Relaxed structures from a DFT study of the reaction O-Hf(NMe2)3* + H2O → O-Hf(NMe2)2(OH)* + HNMe2 (co-reactant's ligand exchange; following O-H* + Hf(NMe2)4 → O-Hf(NMe2)3* + HNMe2; the grafted Hf is bonded to one O and one OH of the surface) on amorphous Ta2O5 with 4.7 OH per nm²

They can include metastable forms and reference structures, such as a clean host or a free molecule. Learned potentials proposed many of the starting structures, and made any amorphous part.

A slab (C6H31HfN3O67Ta24), relaxed in r2SCAN+rVV10 with the first 49 atoms held:
132
Lattice="11.1278 0 0 -0.443 11.4116 0 0 0 27.5" pbc="T T F"
H 3.724 9.519 6
H 2.882 7.387 6.176
O 2.842 9.295 6.318
O 2.924 6.495 6.567
H 0.595 9.244 6.573
H 1.854 0.684 7.546
O 0.745 9.534 7.479
H 6.773 5.905 7.679
O 9.882 7.999 7.74
O 7.698 6.181 7.752
O 4.599 10.291 7.785
O 2.536 0.328 8.125
O 4.84 5.154 8.054
Ta 2.679 9.712 8.248
Ta 3.183 6.081 8.387
O 7.596 0.341 8.471
O 9.711 10.951 8.577
H 5.228 4.593 8.747
O 1.61 5.16 8.701
O 10.525 2.332 8.774
O 10.202 5.142 8.752
Ta 9.133 6.652 8.841
O 3.209 7.957 8.753
Ta 5.841 0.005 9.033
O 1.934 2.64 8.963
Ta 10.502 9.309 9.037
O 4.866 1.625 9.154
Ta 9.224 1.087 9.33
Ta 0.371 3.85 9.551
O 7.918 2.576 9.663
O 1.227 9.525 9.707
Ta 3.028 1.444 9.814
O 8.508 8.423 9.819
O 3.427 10.754 9.916
O -0.254 7.551 10.129
O 3.652 5.793 10.381
O 8.093 5.995 10.474
O 5.946 4.169 10.618
O 5.814 10.594 10.649
Ta 7.89 4.029 10.814
O 9.86 3.814 10.904
O 9.649 0.663 11.041
O 5.704 8.032 10.97
O 10.435 9.963 11.014
O 1.763 1.004 11.234
O 3.557 2.826 11.165
O 1.224 3.877 11.188
Ta 7.494 7.897 11.373
O 2.809 8.551 11.393
Ta 0.811 8.462 11.524
Ta 4.34 4.611 11.553
Ta 4.383 9.513 11.607
Ta 0.237 0.007 12.217
O 1.218 6.733 12.351
O 7.711 9.411 12.466
O 3.789 11.208 12.52
O -0.042 2.025 12.57
O 7.971 3.52 12.571
Ta 1.94 2.717 12.72
O 10.234 8.082 12.713
O 0.999 9.986 12.716
O 5.395 5.479 12.898
Ta 9.986 3.552 13.02
O 2.924 4.602 12.978
O 9.982 5.405 13.041
O 7.713 6.823 13.003
O 4.824 8.98 13.331
O 3.558 2.301 13.706
O 9.724 11.102 13.699
O 1.644 0.862 13.764
O 0.795 3.907 13.858
Ta 1.685 5.853 13.921
Ta 3.505 0.381 14.091
Ta 9.639 7.012 14.077
O 3.01 7.144 14.238
Ta 8.202 10.174 14.154
O 6.749 11.361 14.234
Ta 6.513 5.901 14.36
O 9.3 3.095 14.686
O 0.169 6.684 14.932
O 8.672 8.501 14.967
O 2.925 10.059 15.004
Ta 4.019 8.511 15.133
O 8.368 5.727 15.199
O 6.362 4.297 15.319
O 5.629 7.192 15.28
O 4.854 0.815 15.457
H 2.809 4.481 15.895
O 2.195 5.226 15.916
O 5.479 9.691 16.038
Ta 6.584 0.415 16.062
Ta 8.141 3.856 16.097
O 8.025 10.768 16.169
O 7.431 2.056 16.315
H 10.634 3.694 16.336
H 6.166 9.1 16.367
O 3.364 7.852 16.788
O 9.962 4.035 16.939
H 0.067 8.187 16.858
H 8.384 10.297 16.923
H -0.215 5.761 17.215
H 3.766 2.921 17.618
H 9.692 7.712 17.673
H 2.057 3.388 17.785
Hf 2.46 6.412 17.773
C 10.783 7.739 17.762
O 6.333 0.097 17.945
O 7.663 4.446 17.86
N 0.188 6.37 17.94
C 3.039 3.437 18.266
H 5.431 10.726 18.26
N 3.429 4.81 18.534
H 8.305 4.374 18.57
H -0.062 8.339 18.627
H 2.663 9.379 18.574
H 5.49 4.371 18.724
H 2.972 2.859 19.199
C 10.86 5.81 19.227
H 0.055 4.774 19.309
C 4.681 4.869 19.267
H 9.768 5.845 19.285
H 4.977 5.907 19.431
N 2.564 7.504 19.526
C 2.659 8.952 19.577
H 0.153 6.397 20.041
H 3.58 9.273 20.09
H 1.822 9.397 20.14
H 4.583 4.386 20.251
H 2.537 5.873 20.849
C 2.595 6.963 20.869
H 3.522 7.243 21.392
H 1.763 7.341 21.485

A slab (C6H31HfN3O67Ta24), relaxed in r2SCAN+rVV10 with the first 49 atoms held:
132
Lattice="11.1278 0 0 -0.443 11.4116 0 0 0 27.5" pbc="T T F"
H 3.724 9.519 6
H 2.882 7.387 6.176
O 2.842 9.295 6.318
O 2.924 6.495 6.567
H 0.595 9.244 6.573
H 1.854 0.684 7.546
O 0.745 9.534 7.479
H 6.773 5.905 7.679
O 9.882 7.999 7.74
O 7.698 6.181 7.752
O 4.599 10.291 7.785
O 2.536 0.328 8.125
O 4.84 5.154 8.054
Ta 2.679 9.712 8.248
Ta 3.183 6.081 8.387
O 7.596 0.341 8.471
O 9.711 10.951 8.577
H 5.228 4.593 8.747
O 1.61 5.16 8.701
O 10.525 2.332 8.774
O 10.202 5.142 8.752
Ta 9.133 6.652 8.841
O 3.209 7.957 8.753
Ta 5.841 0.005 9.033
O 1.934 2.64 8.963
Ta 10.502 9.309 9.037
O 4.866 1.625 9.154
Ta 9.224 1.087 9.33
Ta 0.371 3.85 9.551
O 7.918 2.576 9.663
O 1.227 9.525 9.707
Ta 3.028 1.444 9.814
O 8.508 8.423 9.819
O 3.427 10.754 9.916
O -0.254 7.551 10.129
O 3.652 5.793 10.381
O 8.093 5.995 10.474
O 5.946 4.169 10.618
O 5.814 10.594 10.649
Ta 7.89 4.029 10.814
O 9.86 3.814 10.904
O 9.649 0.663 11.041
O 5.704 8.032 10.97
O 10.435 9.963 11.014
O 1.763 1.004 11.234
O 3.557 2.826 11.165
O 1.224 3.877 11.188
Ta 7.494 7.897 11.373
O 2.809 8.551 11.393
Ta 0.816 8.46 11.525
Ta 4.34 4.614 11.554
Ta 4.382 9.515 11.615
Ta 0.22 0.006 12.223
O 1.229 6.724 12.33
O -0.049 2.034 12.54
O 7.726 9.41 12.46
O 3.757 11.208 12.511
O 8.005 3.527 12.593
Ta 1.948 2.702 12.704
O 10.259 8.091 12.732
O 1.003 9.999 12.711
O 5.392 5.481 12.907
Ta 10.027 3.582 12.992
O 2.929 4.589 12.96
O 10.015 5.429 12.988
O 7.714 6.834 12.994
O 4.809 9.005 13.343
O 3.537 2.276 13.708
O 9.693 11.118 13.695
O 1.594 0.872 13.762
O 0.81 3.897 13.851
Ta 1.705 5.85 13.909
Ta 3.442 0.345 14.082
Ta 9.654 7.006 14.078
O 3.009 7.163 14.192
Ta 8.189 10.155 14.163
O 6.679 11.266 14.225
Ta 6.479 5.958 14.373
O 9.459 3.141 14.747
O 0.181 6.632 14.932
O 8.68 8.484 14.965
O 2.846 10.037 14.996
O 8.354 5.694 15.107
Ta 3.967 8.517 15.146
O 5.636 7.283 15.274
O 4.767 0.761 15.457
O 6.243 4.444 15.457
H 2.864 4.33 15.737
H 0.383 3.002 15.825
O 2.381 5.164 15.802
Ta 8.07 3.789 15.913
Ta 6.498 0.36 16.045
O 7.286 2.033 16.143
O 5.38 9.694 16.126
O 7.971 10.754 16.168
H 6.065 9.099 16.452
O 0.492 2.96 16.785
O 3.3 7.812 16.765
H 8.377 10.348 16.936
H 10.719 2.839 17.112
H 4.665 3.147 17.115
H 0.253 5.036 17.217
H -0.255 7.424 17.215
O 8.757 4.091 17.491
H 2.955 3.155 17.608
Hf 2.691 6.207 17.737
C 3.97 3.423 17.921
O 6.322 0.175 17.951
N 0.506 5.626 18.014
H 6.177 4.957 18.11
H 9.678 6.432 18.088
C 10.715 6.78 18.079
N 4.067 4.837 18.247
H 5.445 10.836 18.363
H 2.197 9.063 18.694
H 4.214 2.8 18.793
C 5.358 5.188 18.803
H 5.396 6.257 19.031
H -0.201 7.341 18.99
H 1.033 3.929 19.155
C 0.347 4.775 19.215
H 10.45 4.4 19.27
N 2.666 7.195 19.544
H 5.555 4.638 19.733
C 2.369 8.609 19.671
H 0.579 5.368 20.098
H 3.202 9.149 20.149
H 1.48 8.789 20.297
H 3.174 5.557 20.755
C 2.929 6.617 20.845
H 3.772 7.12 21.344
H 2.064 6.712 21.522

A slab (C6H31HfN3O67Ta24), relaxed in r2SCAN+rVV10 with the first 49 atoms held:
132
Lattice="11.1278 0 0 -0.443 11.4116 0 0 0 27.5" pbc="T T F"
H 3.724 9.519 6
H 2.882 7.387 6.176
O 2.842 9.295 6.318
O 2.924 6.495 6.567
H 0.595 9.244 6.573
H 1.854 0.684 7.546
O 0.745 9.534 7.479
H 6.773 5.905 7.679
O 9.882 7.999 7.74
O 7.698 6.181 7.752
O 4.599 10.291 7.785
O 2.536 0.328 8.125
O 4.84 5.154 8.054
Ta 2.679 9.712 8.248
Ta 3.183 6.081 8.387
O 7.596 0.341 8.471
O 9.711 10.951 8.577
H 5.228 4.593 8.747
O 1.61 5.16 8.701
O 10.525 2.332 8.774
O 10.202 5.142 8.752
Ta 9.133 6.652 8.841
O 3.209 7.957 8.753
Ta 5.841 0.005 9.033
O 1.934 2.64 8.963
Ta 10.502 9.309 9.037
O 4.866 1.625 9.154
Ta 9.224 1.087 9.33
Ta 0.371 3.85 9.551
O 7.918 2.576 9.663
O 1.227 9.525 9.707
Ta 3.028 1.444 9.814
O 8.508 8.423 9.819
O 3.427 10.754 9.916
O -0.254 7.551 10.129
O 3.652 5.793 10.381
O 8.093 5.995 10.474
O 5.946 4.169 10.618
O 5.814 10.594 10.649
Ta 7.89 4.029 10.814
O 9.86 3.814 10.904
O 9.649 0.663 11.041
O 5.704 8.032 10.97
O 10.435 9.963 11.014
O 1.763 1.004 11.234
O 3.557 2.826 11.165
O 1.224 3.877 11.188
Ta 7.494 7.897 11.373
O 2.809 8.551 11.393
Ta 4.333 4.612 11.547
Ta 0.816 8.464 11.526
Ta 4.385 9.506 11.62
Ta 0.223 0.008 12.221
O 1.23 6.733 12.325
O -0.049 2.035 12.542
O 7.721 9.388 12.482
O 3.767 11.187 12.518
O 8.009 3.537 12.595
Ta 1.95 2.71 12.718
O 1.012 10.007 12.704
O 10.26 8.098 12.751
O 5.382 5.535 12.856
Ta 10.051 3.594 12.986
O 2.936 4.59 12.964
O 9.995 5.435 12.99
O 7.726 6.818 12.991
O 4.827 8.97 13.345
O 3.543 2.262 13.692
O 9.71 11.1 13.702
O 1.588 0.874 13.77
O 0.807 3.913 13.854
Ta 1.755 5.902 13.91
Ta 3.432 0.33 14.079
Ta 9.674 7.002 14.096
O 3.044 7.15 14.236
Ta 8.208 10.146 14.186
O 6.726 11.3 14.209
Ta 6.51 5.935 14.304
O 9.408 3.131 14.74
O 0.192 6.657 14.92
O 8.662 8.448 14.979
O 2.837 10.025 14.991
O 6.25 4.255 15.2
O 8.329 5.649 15.161
Ta 4.069 8.585 15.195
O 5.654 7.175 15.284
O 4.762 0.76 15.447
Ta 7.956 3.662 15.819
O 2.356 5.177 15.851
Ta 6.448 0.177 16.033
H 2.068 4.265 15.983
O 5.368 9.725 16.069
O 7.318 1.959 16.16
O 7.993 10.681 16.182
H 4.139 3.294 16.356
O 3.392 7.748 16.753
H 8.135 10.011 16.866
H 6.485 8.725 17.022
H 7.67 7.773 17.061
H 3.355 2.127 17.444
C 4.009 3.013 17.402
O 8.4 4.149 17.608
O 7.128 8.321 17.645
Hf 2.948 6.038 17.689
H 4.99 2.683 17.777
O 6.398 0.164 17.968
H 5.405 7.165 18.14
H -0.251 7.785 18.12
N 3.467 4.104 18.185
H 1.367 8.496 18.185
H 8.354 3.487 18.305
H 5.957 10.778 18.501
N 1.281 6.459 18.728
C 0.695 7.793 18.679
H 10.533 5.497 18.762
N 4.799 6.853 18.906
H 3.958 8.779 18.972
H 5.887 5.074 19.157
H 0.767 4.494 19.278
C 0.356 5.504 19.31
C 3.332 3.715 19.575
C 4.463 8.088 19.646
H 2.628 2.876 19.69
C 5.642 5.968 19.729
H 0.482 8.166 19.69
H 4.29 3.389 20.01
H 6.563 6.483 20.015
H 5.37 8.559 20.039
H 2.955 4.541 20.189
H 0.135 5.751 20.359
H 3.799 7.843 20.476
H 5.101 5.674 20.627

A slab (C6H31HfN3O67Ta24), relaxed in r2SCAN+rVV10 with the first 49 atoms held:
132
Lattice="11.1278 0 0 -0.443 11.4116 0 0 0 27.5" pbc="T T F"
H 3.724 9.519 6
H 2.882 7.387 6.176
O 2.842 9.295 6.318
O 2.924 6.495 6.567
H 0.595 9.244 6.573
H 1.854 0.684 7.546
O 0.745 9.534 7.479
H 6.773 5.905 7.679
O 9.882 7.999 7.74
O 7.698 6.181 7.752
O 4.599 10.292 7.785
O 2.536 0.328 8.125
O 4.84 5.154 8.054
Ta 2.679 9.712 8.248
Ta 3.183 6.081 8.387
O 7.596 0.341 8.471
O 9.711 10.951 8.577
H 5.228 4.592 8.747
O 1.61 5.16 8.701
O 10.525 2.332 8.774
O 10.202 5.142 8.752
Ta 9.133 6.652 8.841
O 3.209 7.957 8.753
Ta 5.841 0.005 9.033
O 1.934 2.64 8.963
Ta 10.502 9.309 9.037
O 4.866 1.625 9.154
Ta 9.224 1.087 9.33
Ta 0.372 3.85 9.551
O 7.918 2.576 9.663
O 1.227 9.526 9.707
Ta 3.028 1.444 9.814
O 8.508 8.423 9.819
O 3.427 10.754 9.916
O -0.254 7.551 10.128
O 3.652 5.792 10.381
O 8.093 5.994 10.474
O 5.946 4.169 10.618
O 5.814 10.594 10.649
Ta 7.89 4.029 10.814
O 9.86 3.814 10.904
O 9.649 0.663 11.041
O 5.704 8.032 10.97
O 10.435 9.963 11.014
O 1.763 1.004 11.234
O 3.557 2.826 11.165
O 1.224 3.877 11.188
Ta 7.494 7.897 11.373
O 2.809 8.551 11.393
Ta 0.813 8.465 11.527
Ta 4.336 4.612 11.557
Ta 4.385 9.505 11.615
Ta 0.22 0.014 12.217
O 1.239 6.755 12.378
O -0.046 2.044 12.543
O 7.719 9.418 12.45
O 3.756 11.2 12.493
O 8.008 3.523 12.595
Ta 1.951 2.711 12.712
O 10.232 8.095 12.707
O 1.003 10.005 12.709
O 5.387 5.465 12.918
Ta 10.026 3.591 12.991
O 2.923 4.584 12.963
O 10.005 5.432 12.978
O 7.692 6.835 12.992
O 4.8 8.988 13.342
O 3.548 2.255 13.685
O 9.699 11.12 13.693
O 1.587 0.876 13.771
O 0.81 3.911 13.867
Ta 1.71 5.851 13.94
Ta 3.434 0.326 14.059
Ta 9.639 7.017 14.067
Ta 8.19 10.161 14.149
O 3.085 7.062 14.25
O 6.688 11.284 14.212
Ta 6.47 5.956 14.38
O 9.456 3.13 14.752
O 0.155 6.672 14.901
O 8.657 8.492 14.956
O 2.836 10.02 14.979
O 8.349 5.683 15.091
Ta 3.966 8.512 15.168
O 5.648 7.281 15.301
O 4.772 0.733 15.424
O 6.237 4.456 15.489
Ta 8.074 3.794 15.912
O 2.199 5.225 15.929
Ta 6.504 0.362 16.027
H 0.09 3.021 16.069
O 5.393 9.689 16.11
O 7.261 2.048 16.16
H 3.54 3.066 16.221
H 1.495 4.583 16.204
O 7.969 10.764 16.159
H 6.091 9.09 16.403
O 3.286 7.828 16.767
O 0.35 3.478 16.882
H 8.368 10.344 16.925
C 3.716 2.804 17.263
H 10.619 3.779 17.253
H 3.404 1.77 17.441
H 0.246 6.579 17.351
H 4.787 2.866 17.451
O 8.808 4.099 17.472
Hf 3.028 6.069 17.699
O 6.295 0.171 17.935
H 1.999 3.554 17.973
N 2.99 3.73 18.154
H 5.895 4.411 18.249
H 6.828 5.907 18.214
H 5.461 10.798 18.326
C 0.238 6.704 18.439
H -0.086 7.734 18.645
C 6.016 5.379 18.735
N 4.785 6.131 18.709
H 10.607 6.02 18.842
H 5.742 8.024 18.804
N 1.554 6.444 19.007
C 4.963 7.437 19.321
H 4.039 8.026 19.285
C 3.229 3.391 19.568
H 2.994 2.339 19.761
H 4.274 3.568 19.813
H 6.364 5.197 19.763
H 2.607 4.02 20.203
C 1.591 6.665 20.435
H 5.257 7.349 20.376
H 1.316 7.7 20.689
H 2.591 6.473 20.828
H 0.885 6.005 20.96

A slab (C6H29HfN3O66Ta24), relaxed in r2SCAN+rVV10 with the first 49 atoms held:
129
Lattice="11.1278 0 0 -0.443 11.4116 0 0 0 27.5" pbc="T T F"
H 3.724 9.519 6
H 2.882 7.387 6.176
O 2.842 9.295 6.318
O 2.924 6.495 6.567
H 0.595 9.244 6.573
H 1.854 0.684 7.546
O 0.745 9.534 7.479
H 6.773 5.905 7.679
O 9.882 7.999 7.74
O 7.698 6.181 7.752
O 4.599 10.291 7.785
O 2.536 0.328 8.125
O 4.84 5.154 8.054
Ta 2.679 9.712 8.248
Ta 3.183 6.081 8.387
O 7.596 0.341 8.471
O 9.711 10.951 8.577
H 5.228 4.593 8.747
O 1.61 5.16 8.701
O 10.525 2.332 8.774
O 10.202 5.142 8.752
Ta 9.133 6.652 8.841
O 3.209 7.957 8.753
Ta 5.841 0.005 9.033
O 1.934 2.64 8.963
Ta 10.502 9.309 9.037
O 4.866 1.625 9.154
Ta 9.224 1.087 9.33
Ta 0.371 3.85 9.551
O 7.918 2.576 9.663
O 1.227 9.525 9.707
Ta 3.028 1.444 9.814
O 8.508 8.423 9.819
O 3.427 10.754 9.916
O -0.254 7.551 10.129
O 3.652 5.793 10.381
O 8.093 5.995 10.474
O 5.946 4.169 10.618
O 5.814 10.594 10.649
Ta 7.89 4.029 10.814
O 9.86 3.814 10.904
O 9.649 0.663 11.041
O 5.704 8.032 10.97
O 10.435 9.963 11.014
O 1.763 1.004 11.234
O 3.557 2.826 11.165
O 1.224 3.877 11.188
Ta 7.494 7.897 11.373
O 2.809 8.551 11.393
Ta 4.332 4.612 11.549
Ta 0.823 8.457 11.523
Ta 4.387 9.512 11.63
Ta 0.231 0.003 12.219
O 1.211 6.728 12.327
O 7.718 9.408 12.463
O 3.748 11.215 12.506
O -0.047 2.034 12.556
O 8.011 3.517 12.588
Ta 1.955 2.707 12.719
O 10.236 8.099 12.73
O 1.001 9.993 12.716
O 2.928 4.59 12.95
O 5.381 5.51 12.888
Ta 10.043 3.596 12.978
O 9.972 5.436 13.001
O 7.706 6.832 13.005
O 4.833 9.015 13.34
O 3.544 2.275 13.711
O 9.704 11.108 13.696
O 1.604 0.867 13.76
O 0.802 3.923 13.847
Ta 1.729 5.872 13.917
Ta 3.449 0.34 14.084
Ta 9.663 7.026 14.091
O 3.04 7.165 14.151
Ta 8.199 10.155 14.161
O 6.718 11.313 14.238
Ta 6.486 5.963 14.331
O 9.402 3.164 14.748
O 0.18 6.668 14.905
O 8.661 8.485 14.972
O 2.862 10.054 15.014
O 8.337 5.681 15.16
Ta 3.955 8.5 15.191
O 6.277 4.31 15.285
O 5.632 7.236 15.274
O 4.825 0.757 15.439
O 2.388 5.239 15.794
Ta 8.024 3.774 15.867
H 2.101 4.341 16.006
Ta 6.522 0.332 16.057
O 5.41 9.697 16.117
O 7.344 2.044 16.224
O 7.997 10.748 16.174
H 4.091 3.343 16.466
H 6.03 9.103 16.561
O 3.316 7.752 16.724
H 8.376 10.279 16.921
H 2.9 2.13 16.983
C 3.6 2.91 17.342
O 8.604 4.21 17.606
H 0.174 5.752 17.614
Hf 2.975 5.971 17.806
H 4.373 2.371 17.915
O 6.366 0.162 17.964
N 2.929 3.912 18.142
H 8.47 3.701 18.41
H 10.691 7.195 18.425
H 6.336 7.64 18.35
H 4.722 8.379 18.524
H 5.52 10.857 18.457
C 0.157 6.281 18.575
N 4.754 6.294 18.785
H 6.608 5.294 18.948
C 5.379 7.595 18.905
H 1.621 2.506 19.037
N 1.499 6.575 19.035
C 2.335 3.299 19.313
H 5.171 4.297 19.277
H 10.739 5.643 19.286
C 5.602 5.291 19.397
H 1.806 4.042 19.912
H 3.097 2.825 19.955
H 5.618 7.828 19.955
H 0.998 8.255 20.211
C 1.518 7.288 20.287
H 5.737 5.48 20.474
H 2.546 7.479 20.598
H 1.022 6.716 21.086

A slab (C6H29HfN3O66Ta24), relaxed in r2SCAN+rVV10 with the first 49 atoms held:
129
Lattice="11.1278 0 0 -0.443 11.4116 0 0 0 27.5" pbc="T T F"
H 3.724 9.519 6
H 2.882 7.387 6.176
O 2.842 9.295 6.318
O 2.924 6.495 6.567
H 0.595 9.244 6.573
H 1.854 0.684 7.546
O 0.745 9.534 7.479
H 6.773 5.905 7.679
O 9.882 7.999 7.74
O 7.698 6.181 7.752
O 4.599 10.292 7.785
O 2.536 0.328 8.125
O 4.84 5.154 8.054
Ta 2.679 9.712 8.248
Ta 3.183 6.081 8.387
O 7.596 0.341 8.471
O 9.711 10.951 8.577
H 5.228 4.592 8.747
O 1.61 5.16 8.701
O 10.525 2.332 8.774
O 10.202 5.142 8.752
Ta 9.133 6.652 8.841
O 3.209 7.957 8.753
Ta 5.841 0.005 9.033
O 1.934 2.64 8.963
Ta 10.502 9.309 9.037
O 4.866 1.625 9.154
Ta 9.224 1.087 9.33
Ta 0.372 3.85 9.551
O 7.918 2.576 9.663
O 1.227 9.526 9.707
Ta 3.028 1.444 9.814
O 8.508 8.423 9.819
O 3.427 10.754 9.916
O -0.254 7.551 10.128
O 3.652 5.792 10.381
O 8.093 5.994 10.474
O 5.946 4.169 10.618
O 5.814 10.594 10.649
Ta 7.89 4.029 10.814
O 9.86 3.814 10.904
O 9.649 0.663 11.041
O 5.704 8.032 10.97
O 10.435 9.963 11.014
O 1.763 1.004 11.234
O 3.557 2.826 11.165
O 1.224 3.877 11.188
Ta 7.494 7.897 11.373
O 2.809 8.551 11.393
Ta 4.335 4.611 11.546
Ta 0.826 8.459 11.519
Ta 4.388 9.514 11.633
Ta 0.229 0.003 12.221
O 1.209 6.71 12.295
O 7.727 9.407 12.462
O 3.751 11.225 12.506
O -0.055 2.034 12.56
O 8.011 3.514 12.588
Ta 1.947 2.704 12.715
O 10.259 8.1 12.749
O 1.004 9.995 12.714
O 2.931 4.589 12.943
O 5.383 5.513 12.886
Ta 10.04 3.601 12.984
O 9.963 5.442 12.994
O 7.708 6.839 13.009
O 4.829 9.02 13.341
O 3.53 2.286 13.727
O 9.702 11.109 13.698
O 1.603 0.866 13.757
O 0.799 3.928 13.833
Ta 1.741 5.879 13.885
Ta 3.452 0.345 14.084
Ta 9.672 7.02 14.098
O 3.01 7.214 14.118
Ta 8.196 10.155 14.164
O 6.706 11.297 14.241
Ta 6.484 5.97 14.332
O 9.4 3.206 14.764
O 0.195 6.633 14.911
O 8.662 8.482 14.971
O 2.862 10.067 15.025
O 8.332 5.694 15.164
Ta 3.941 8.502 15.203
O 6.274 4.315 15.28
O 5.61 7.23 15.281
O 4.815 0.773 15.45
O 2.515 5.224 15.725
H 2.487 4.267 15.845
Ta 8.008 3.781 15.89
Ta 6.515 0.338 16.063
O 5.408 9.687 16.121
O 7.344 2.038 16.222
O 7.989 10.747 16.176
H 6.084 9.093 16.47
H 0.228 4.241 16.649
O 3.229 7.765 16.707
H 1.052 2.68 16.78
H 8.403 10.321 16.932
H 10.708 8.549 17.178
C 0.668 3.539 17.365
H 1.289 8.947 17.417
H 4.874 5.196 17.534
O 8.456 4.249 17.646
Hf 2.382 6.097 17.729
C 0.421 8.493 17.892
O 6.329 0.157 17.959
H 10.98 3.138 17.987
H 9.081 4.909 17.971
N 1.689 4.178 18.169
H 9.767 6.625 18.219
N 0.688 7.115 18.272
H 5.47 10.851 18.44
H 5.863 6.266 18.531
C 5.04 5.533 18.57
H 2.6 2.346 18.736
H 0.147 9.101 18.767
C 10.646 6.547 18.896
H 5.398 4.656 19.131
N 3.831 6.097 19.132
C 2.167 3.258 19.18
H 10.819 5.502 19.162
H 1.35 2.927 19.842
H 2.931 3.734 19.795
H 10.359 7.088 19.81
C 3.994 6.56 20.484
H 4.779 7.329 20.56
H 3.061 6.993 20.85
H 4.28 5.743 21.165

A slab (C4H24HfN2O67Ta24), relaxed in r2SCAN+rVV10 with the first 49 atoms held:
122
Lattice="11.1278 0 0 -0.443 11.4116 0 0 0 27.5" pbc="T T F"
H 3.724 9.519 6
H 2.882 7.387 6.176
O 2.842 9.295 6.318
O 2.924 6.495 6.567
H 0.595 9.244 6.573
H 1.854 0.684 7.546
O 0.745 9.534 7.479
H 6.773 5.905 7.679
O 9.882 7.999 7.74
O 7.698 6.181 7.752
O 4.599 10.291 7.785
O 2.536 0.328 8.125
O 4.84 5.154 8.054
Ta 2.679 9.712 8.248
Ta 3.183 6.081 8.387
O 7.596 0.341 8.471
O 9.711 10.951 8.577
H 5.228 4.593 8.747
O 1.61 5.16 8.701
O 10.525 2.332 8.774
O 10.202 5.142 8.752
Ta 9.133 6.652 8.841
O 3.209 7.957 8.753
Ta 5.841 0.005 9.033
O 1.934 2.64 8.963
Ta 10.502 9.309 9.037
O 4.866 1.625 9.154
Ta 9.224 1.087 9.33
Ta 0.371 3.85 9.551
O 7.918 2.576 9.663
O 1.227 9.525 9.707
Ta 3.028 1.444 9.814
O 8.508 8.423 9.819
O 3.427 10.754 9.916
O -0.254 7.551 10.129
O 3.652 5.793 10.381
O 8.093 5.995 10.474
O 5.946 4.169 10.618
O 5.814 10.594 10.649
Ta 7.89 4.029 10.814
O 9.86 3.814 10.904
O 9.649 0.663 11.041
O 5.704 8.032 10.97
O 10.435 9.963 11.014
O 1.763 1.004 11.234
O 3.557 2.826 11.165
O 1.224 3.877 11.188
Ta 7.494 7.897 11.373
O 2.809 8.551 11.393
Ta 0.813 8.471 11.522
Ta 4.347 4.618 11.552
Ta 4.384 9.505 11.621
Ta 0.211 0.005 12.233
O 1.212 6.746 12.339
O 7.702 9.42 12.456
O 3.787 11.204 12.504
O -0.053 2.03 12.552
O 8.017 3.548 12.599
Ta 1.961 2.685 12.699
O 10.22 8.086 12.72
O 0.981 9.99 12.725
O 2.933 4.576 12.946
O 5.388 5.506 12.896
Ta 10.037 3.581 13.008
O 7.705 6.837 12.994
O 10.084 5.433 13.063
O 4.769 8.954 13.345
O 3.561 2.267 13.672
O 9.667 11.121 13.694
O 1.607 0.861 13.759
O 0.831 3.877 13.856
Ta 1.706 5.808 13.868
Ta 3.462 0.345 14.07
Ta 9.662 7.031 14.105
O 3.071 7.017 14.2
Ta 8.155 10.161 14.16
O 6.628 11.246 14.245
Ta 6.465 5.977 14.373
O 9.442 3.156 14.756
O 8.628 8.485 14.948
O 2.851 10.021 14.917
O 0.21 6.78 14.985
O 8.34 5.699 15.097
Ta 3.925 8.474 15.165
O 5.59 7.25 15.339
O 6.239 4.412 15.385
O 4.747 0.747 15.483
Ta 8.031 3.779 15.896
O 2.088 5.223 15.866
H 1.706 4.356 16.043
Ta 6.476 0.343 16.078
O 7.278 2.017 16.169
O 5.306 9.653 16.165
O 7.924 10.724 16.177
H 10.529 9.814 16.42
H 6.016 9.067 16.457
O 2.91 7.912 16.636
H 1.124 9.68 16.771
H 8.353 10.316 16.936
Hf 1.341 6.8 17.206
C 0.13 9.553 17.205
O 8.66 4.209 17.486
H 10.025 4.851 17.6
H 8.946 8.247 17.559
O -0.142 5.178 17.722
N -0.069 8.199 17.699
H 3.941 5.636 17.919
O 6.303 0.145 17.973
H 0.022 10.291 18.015
C 9.749 8.061 18.294
H 5.459 10.807 18.416
H 0.215 4.69 18.47
H 9.594 7.056 18.687
C 3.555 5.709 18.938
N 2.179 6.173 18.938
H 9.613 8.773 19.123
H 3.647 4.716 19.401
H 4.209 6.395 19.496
H 0.598 6.613 20.244
C 1.626 6.244 20.271
H 1.628 5.261 20.769
H 2.203 6.925 20.913
